compound & space group & theory & net magnetic moment [μB/atom] \\
\hline
Co$_3$Cu$_3$Al$_2$ & Amm2, #38 & DFT-LDA & 0.28 \\